{"compound": "Ga/Ta co-doped orthorhombic Pbcn Hf0.5Zr0.5O2 with 12.5% Ga and 12.5% Ta on the cation sites", "system": "stress-free, one quasi-random Hf12Zr12Ga4Ta4O64 cell", "method": "r2SCAN+rVV10", "remark": "not checked against measurements", "shortest axis of the pseudocubic unit cell [Å]": 4.884, "intermediate axis length of the pseudocubic unit cell [Å]": 5.135, "longest pseudocubic lattice parameter [Å]": 5.647}